Li2SiS3 (Cc), (010) surface | r2SCAN+rVV10 | surface energy: 0.6 J/m2
WF6 (Pnma), (230) surface | r2SCAN+rVV10 | surface energy: 0.1 J/m2
half-Heusler ScNiBi, (210) face, non-spin-polarized | r2SCAN+rVV10 | surface energy: 1.6 J/m2
Ta2V2C3 (C2/m), (201) face | r2SCAN | surface energy: 2.3 J/m2